{"formula": "LiTlO2", "sg": "I41/amd", "xc": "DD-r²SCANH with spin-orbit coupling", "computed band gap [eV]": 1.58}